Simulation summary

compound; symmetry; system; functional; remark; result
CaNi2O4; Fddd, orthorhombic; -; HSE06 hybrid DFT; the magnetic order is undecided; net spin moment 0.3 μB per atom
O5V2; Pnma, orthorhombic; element: O; r2SCAN, with a core hole; -; "mean O 1s core-level binding energy from core-hole calculations 527.91 eV; ΔE_B of O 1s (max − min over sites) 0.43 eV"